First-principles data

first intermediate in the aqueous cleavage of the In-O bond of In(OH)2(H2O)-OIn(OH)2(H2O) (a cluster model of In2O3) by two HF, 3 further explicit waters, etchant at 1 mol/L, its parts already together, a path on which the metal first binds the new group; at this point: with the bond whole and a new group other than water on the metal; B3LYP-D4/C-PCM; In-O bond distance (bond to the leaving group): 2.171 angstrom; d(In–F) of the new bond: 2.078 angstrom; angle between the newly formed bond and the leaving-group bond: 162 degrees